Calculated properties

## bulk tetragonal (P4mm) PbTiO3, at -3% biaxial strain in its (001) plane
r2SCAN+rVV10 results
remark: not checked against measurements
edge a of its 5-atom cell: 3.762 Å
edge b of its 5-atom cell: 3.762 Å
edge c of its 5-atom cell: 4.567 Å

## bulk t-BaTiO3 (P4mm), at -3% biaxial strain in its (001) plane
r2SCAN+rVV10 results
remark: not checked against measurements
edge a of its 5-atom cell: 3.846 Å
edge b of its 5-atom cell: 3.846 Å
edge c of its 5-atom cell: 4.276 Å